Y8CP3S4 in R-3m | r2SCAN meta-GGA | Im ε_inter at ħω = 3 eV 4.9 | Im ε_inter at ħω = 5 eV 6.6
tantalum gallium boride Ta5GaB2 in I4/mcm, tetragonal | r2SCAN meta-GGA | Im ε_inter at ħω = 0.5 eV 56 | Im ε_inter at ħω = 0.75 eV 41 | Im ε_inter at ħω = 1 eV 31 | Im ε_inter at ħω = 1.25 eV 26 | Im ε_inter at ħω = 1.5 eV 22 | Im ε_inter at ħω = 2 eV 19
Sc-Zn-Al compound ScZnAl2 in Ama2, orthorhombic | r2SCAN meta-GGA | Im ε_inter at ħω = 0.5 eV 54 | Im ε_inter at ħω = 0.75 eV 40 | Im ε_inter at ħω = 1 eV 38 | Im ε_inter at ħω = 1.25 eV 30 | Im ε_inter at ħω = 1.5 eV 27 | Im ε_inter at ħω = 2 eV 27
Yb3PbO in Pm-3m | r2SCAN meta-GGA | Im ε_inter at ħω = 3 eV 11 | Im ε_inter at ħω = 5 eV 6.9
Sc-Ag-In compound ScAg2In in P6_3/mmc, hexagonal | r2SCAN meta-GGA | Im ε_inter at ħω = 0.5 eV 72 | Im ε_inter at ħω = 0.75 eV 33 | Im ε_inter at ħω = 1 eV 23 | Im ε_inter at ħω = 1.25 eV 14 | Im ε_inter at ħω = 1.5 eV 15 | Im ε_inter at ħω = 2 eV 18
vanadium iridium nitride V2IrN in R-3m, rhombohedral | r2SCAN meta-GGA | Im ε_inter at ħω = 0.5 eV 69 | Im ε_inter at ħω = 0.75 eV 66 | Im ε_inter at ħω = 1 eV 48 | Im ε_inter at ħω = 1.25 eV 43 | Im ε_inter at ħω = 1.5 eV 47 | Im ε_inter at ħω = 2 eV 29
Y6PSe2S3 in C2/m, monoclinic | r2SCAN meta-GGA | Im ε_inter at ħω = 0.5 eV 121 | Im ε_inter at ħω = 0.75 eV 34 | Im ε_inter at ħω = 1 eV 13 | Im ε_inter at ħω = 1.25 eV 6.7 | Im ε_inter at ħω = 1.5 eV 4.1 | Im ε_inter at ħω = 2 eV 2.2
SmRh2B2C in I4/mmm, tetragonal | r2SCAN meta-GGA | Im ε_inter at ħω = 3 eV 15 | Im ε_inter at ħω = 5 eV 7.2
La3Ni7Ru2 in R-3m | r2SCAN meta-GGA | Im ε_inter at ħω = 0.5 eV 82 | Im ε_inter at ħω = 0.75 eV 70 | Im ε_inter at ħω = 1 eV 57 | Im ε_inter at ħω = 1.25 eV 56 | Im ε_inter at ħω = 1.5 eV 41 | Im ε_inter at ħω = 2 eV 27
magnesium palladium arsenide MgPdAs in F-43m, cubic | r2SCAN meta-GGA | Im ε_inter at ħω = 0.5 eV 4.5 | Im ε_inter at ħω = 0.75 eV 15 | Im ε_inter at ħω = 1 eV 16 | Im ε_inter at ħω = 1.25 eV 8.0 | Im ε_inter at ħω = 1.5 eV 4.3 | Im ε_inter at ħω = 2 eV 1.6
Mg-Pd-Au compound Mg6Pd5Au in Cmmm, orthorhombic | r2SCAN meta-GGA | Im ε_inter at ħω = 0.5 eV 64 | Im ε_inter at ħω = 0.75 eV 18 | Im ε_inter at ħω = 1 eV 8.2 | Im ε_inter at ħω = 1.25 eV 5.1 | Im ε_inter at ħω = 1.5 eV 4.0 | Im ε_inter at ħω = 2 eV 5.7
Pd-Zn compound PdZn3 in Pmmn, orthorhombic | r2SCAN meta-GGA | Im ε_inter at ħω = 3 eV 13 | Im ε_inter at ħω = 5 eV 6.0
Sr2Au5Al3 in Ibam | r2SCAN meta-GGA | Im ε_inter at ħω = 3 eV 5.6 | Im ε_inter at ħω = 5 eV 4.5
silver palladium selenide AgPdSe3 in C2/m, monoclinic | r2SCAN meta-GGA | Im ε_inter at ħω = 0.5 eV 24 | Im ε_inter at ħω = 0.75 eV 23 | Im ε_inter at ħω = 1 eV 21 | Im ε_inter at ħω = 1.25 eV 24 | Im ε_inter at ħω = 1.5 eV 26 | Im ε_inter at ħω = 2 eV 14
Ni5GeTe2 in I4/mmm, tetragonal | r2SCAN+rVV10 | Im ε_inter at ħω = 0.5 eV 36 | Im ε_inter at ħω = 0.75 eV 41 | Im ε_inter at ħω = 1 eV 26 | Im ε_inter at ħω = 1.25 eV 40 | Im ε_inter at ħω = 1.5 eV 33 | Im ε_inter at ħω = 2 eV 21
Ca2NbPt4Ge3 in P-4m2 | r2SCAN meta-GGA | Im ε_inter at ħω = 3 eV 9.7 | Im ε_inter at ħω = 5 eV 9.3
Ca-Mg-Pt-Sn compound Ca2MgPt4Sn3 in P-4m2, tetragonal | r2SCAN meta-GGA | Im ε_inter at ħω = 0.5 eV 92 | Im ε_inter at ħω = 0.75 eV 50 | Im ε_inter at ħω = 1 eV 29 | Im ε_inter at ħω = 1.25 eV 21 | Im ε_inter at ħω = 1.5 eV 17 | Im ε_inter at ħω = 2 eV 8.3
W-Rh-Pt compound WRhPt6 in I4/mmm, tetragonal | r2SCAN meta-GGA | Im ε_inter at ħω = 0.5 eV 142 | Im ε_inter at ħω = 0.75 eV 105 | Im ε_inter at ħω = 1 eV 79 | Im ε_inter at ħω = 1.25 eV 60 | Im ε_inter at ħω = 1.5 eV 54 | Im ε_inter at ħω = 2 eV 33
PdAu3 in Pmmn | r2SCAN meta-GGA | Im ε_inter at ħω = 3 eV 10 | Im ε_inter at ħω = 5 eV 5.0
Ni-Pd compound NiPd3 in Pm-3m, cubic | r2SCAN meta-GGA | Im ε_inter at ħω = 0.5 eV 76 | Im ε_inter at ħω = 0.75 eV 45 | Im ε_inter at ħω = 1 eV 39 | Im ε_inter at ħω = 1.25 eV 35 | Im ε_inter at ħω = 1.5 eV 27 | Im ε_inter at ħω = 2 eV 17
scandium cobalt boride ScCo2B4 in Immm, orthorhombic | r2SCAN meta-GGA | Im ε_inter at ħω = 3 eV 14 | Im ε_inter at ħω = 5 eV 8.9
manganese rhodium oxide MnRhO4 in I4_1md, tetragonal | r2SCAN+U | Im ε_inter at ħω = 0.5 eV 15 | Im ε_inter at ħω = 0.75 eV 13 | Im ε_inter at ħω = 1 eV 11 | Im ε_inter at ħω = 1.25 eV 7.5 | Im ε_inter at ħω = 1.5 eV 7.4 | Im ε_inter at ħω = 2 eV 8.0
La2Ru2Zn15 in R-3m | r2SCAN meta-GGA | Im ε_inter at ħω = 0.5 eV 111 | Im ε_inter at ħω = 0.75 eV 80 | Im ε_inter at ħω = 1 eV 53 | Im ε_inter at ħω = 1.25 eV 42 | Im ε_inter at ħω = 1.5 eV 32 | Im ε_inter at ħω = 2 eV 23
Ca-Pd-Bi compound Ca2Pd5Bi in I4mm, tetragonal | r2SCAN meta-GGA | Im ε_inter at ħω = 0.5 eV 41 | Im ε_inter at ħω = 0.75 eV 46 | Im ε_inter at ħω = 1 eV 44 | Im ε_inter at ħω = 1.25 eV 32 | Im ε_inter at ħω = 1.5 eV 29 | Im ε_inter at ħω = 2 eV 16